Formula  Symmetry  Case  Theory  Remark  Result
CsCl-type CsI(110)  #221  top layer CsI, then CsI  r2SCAN+rVV10  -  filled surface-state level above Ev 0.26 eV; empty surface state depth below EC 0.11 eV; isotropic part of the surface stress tensor (positive for tension) 0.2 N/m
zinc-blende SiGe  -  nearest-neighbor V_{Ge}–F_{i} pair, chemically ordered alloy  HSE  v_Ge–F_i can rearrange into a lower defect; shallow levels aren't counted  most negative stable charge state -2 e
Ga2MgSe2S2  #166  point defect N_{Se}  r2SCAN+rVV10 with HSE06 band edges  -  FWHM at 300 K of the luminescence from electron capture by a centre of charge 0 0.43 eV
La9Ru4In5  I4/mmm  dilute Cu solute  r²SCAN  it replaces Ru; with a chemical potential of -0.2 eV for the replaced atom  enthalpy of dissolution of the solute from its elemental form 0.15 eV
Zn2CaBaGe2(10-11)  #164  top layer Ca, then Zn and, on the other side, top layer Zn, then Ge  r²SCAN  -  mean E_surf 0.89 J/m2; azimuthally averaged mean surface stress (tensile > 0) 1.2 N/m
SnGdO(100)  #129  top layer SnGdO, then SnGdO  r²SCAN  -  surface energy 0.87 J/m2
monoclinic HfO2  P21/c  Gd on Hf's site  DD-RSH-CAM  4f levels left out  trap level Et − Ev (+1/-1) 1.48 eV; trap depth Ec − Et (+1/-1) 5.39 eV
SnZnCu2S4  #82  point defect Zn_{Sn}  r2SCAN with HSE06 band edges  -  number of unpaired spins in charge state 0 0.00; number of unpaired spins in charge state -1 1; number of unpaired spins in charge state -2 0.00
ZnHgSe2  #122  point defect Se_{Hg}  HSE  further charges may be stable  trap level Et − Ev (+2/+1) 0.06 eV; trap depth Ec − Et (+2/+1) 0.94 eV; trap level Et − Ev (+1/0) 0.28 eV; trap depth Ec − Et (+1/0) 0.72 eV
ZnGaInO4  #10  nearest-neighbor N_{O}–V_{Ga} pair, chemically ordered alloy  r²SCAN  the host may rearrange around N_O–v_Ga(0); the host may rearrange around v_Ga(0); v_Ga can rearrange into a lower defect  pair binding energy (energy cost of separating the pair) for N_{O}^× + V_{Ga}^× ⇌ (N_{O}-V_{Ga})^× 3.27 eV
CrTeSe  C2/m  -  r2SCAN+rVV10  -  volume magnetization μ0M 0.40 T; electron spin polarisation at εF 44 %
MgGeF6  R-3  (0001) surface, ending in half a plane of Mg over 3 F, from the bulk band edges  r²SCAN  -  valence band maximum below the vacuum level 11.62 eV
LaSi2P6  #36  point defect S_{P}, Wyckoff position 8b at (0.21, 0.12, 0.04)  DD-RSH-CAM  further charges may be stable  trap level Et − Ev (+1/-1) 1.28 eV; trap depth Ec − Et (+1/-1) 0.15 eV
BiTaO4  Pnna  interstitial Bi  r2SCAN with HSE06 band edges  further charges may be stable  zero-phonon line for hole capture in charge state +1 2.86 eV; relaxation energy for hole capture in charge state +1 0.74 eV; emission maximum assuming radiative hole capture by a center of charge +1 2.12 eV; PL FWHM (300 K, hole capture, initial charge +1) 0.52 eV
Ag5YBa2S6  #12  point defect V_{Ba}^×, under barium-rich conditions  r²SCAN  -  formation energy without structural relaxation 6.74 eV; total moment difference (final − initial) 0.0 μB
V(PO4)F  C2/c  (11-1) surface, ending in half a plane of O over P, half a plane of O and 2 O, from the bulk band edges  r2SCAN+U  -  valence band maximum below the vacuum level 9.67 eV
rutile GeO2  #136  nearest-neighbor F_{O}–N_{O} pair  r²SCAN  F_O–N_O(+6) may not be converged; F_O–N_O(+4) may not be converged; the host may rearrange around F_O–N_O(+6)  trap level Et − Ev (+6/+4) -0.91 eV
AlInBa2Se5(130)  #36  top layer 2 Se, then 2 Se, from the bulk band edges  HSE  -  electron affinity χ 3.87 eV
SnInMg2Ba(001)  #129  top layer Mg, then 2 In  r²SCAN  -  E_vac − EF 3.07 eV
kesterite SnBeCu2Se4  -  point defect Sb_{Sn}  r2SCAN with HSE06 band edges  -  trap level Et − Ev (+1/0) 0.64 eV; trap depth Ec − Et (+1/0) 0.56 eV; trap level Et − Ev (0/-1) 1.11 eV; trap depth Ec − Et (0/-1) 0.09 eV
CrVO4-type InPO4  -  point defect V_{O}, crystallographic site 8f, atomic coordinates (0, 0.25, 0.06)  r2SCAN with HSE06 band edges  further charges may be stable  number of unpaired spins in charge state +2 0.00; number of unpaired spins in charge state +1 1; number of unpaired spins in charge state 0 0.00
hexagonal Mn5Si3  P63/mcm  (10-11) surface, ending in 2 Mn over MnSi  r²SCAN  -  E_vac − EF 3.94 eV
CdZn3Se4  P-4m2  Se on Cd's site  r2SCAN+rVV10 with HSE06 band edges  -  PL FWHM (300 K, hole capture, initial charge -1) 0.54 eV
alpha-Bi2O5Se  -  point defect Mg_{Bi}, Wyck. 4c, x/a = 0.38, y/b = 0.25, z/c = 0.47  r2SCAN+rVV10 with HSE06 band edges  further charges may be stable  trap level Et − Ev (0/-1) 0.71 eV; trap depth Ec − Et (0/-1) 3.35 eV